| crystal | symmetry | theory | K_0 [GPa] |
|---|---|---|---|
| trigonal TiTa₂CN₂ | P-3m1 | DFT (PBEsol) | 325 |